First-principles data

Crystal	Method	Distance between the Ta and H atoms of the reacting bond in the first reactant [Å]	Mayer bond order of the reacting Ta-H bond in the first reactant	Hirshfeld atomic charge on tantalum in reactant 1 [e]
the gas-phase abstraction TaH3Cp2 + NH2 → TaH2Cp2 + NH3	ωB97X-D3(BJ)	1.77	0.92	0.25